DFT results

According to RPBE, CdTe (F-43m) (in uniaxial strain normal to (100), lateral lattice held) (remark: not checked against measurements; in r2SCAN an instability sets in before the peak) has an ideal strength with lateral strains fixed at zero (first peak in true stress) of 8.76 GPa and an engineering strain at the peak of the tensile stress–strain curve of 45 %.